First-principles data

r2SCAN meta-GGA predicts that Ba1 Co1 O6 Pb1 U1 (space group F-43m) has a volume of 14.2 A^3/atom.

SevenNet-0 (machine-learned potential) predicts that Co1 Hf4 Zr1 (space group P4/mmm) has a volume of 20.3 A^3/atom.

r2SCAN meta-GGA predicts that Ca1 I4 Li2 (space group C2/m) has a volume of 37.0 A^3/atom.

r2SCAN meta-GGA gives Rb2CdSbH (space group P21/m) a volume of 34.7 A^3/atom.

r2SCAN+D3(BJ) gives Al3 Pt1 Ru2 (space group Cmmm) a volume of 13.3 A^3/atom.

GGA-PBEsol predicts that Mg2 Se4 Sn1 Zn1 (space group I-42m) has a volume of 27.5 A^3/atom.

r2SCAN meta-GGA gives aluminium phosphide (AlP) (space group P4_2/mnm) a volume of 21.5 A^3/atom.

GGA-PBEsol gives Pt2 Ru1 Si6 Zr6 (space group Immm) a volume of 16.6 A^3/atom.